formula & symmetry & system & theory & E_form [eV] \\
\hline
YGe₂SbTe₅ & P3m1, no. 156 & neutral tellurium-on-antimony antisite defect, 36-atom cell, μi = μi(pure element) & rev-vdW-DF2 & 1.09 \\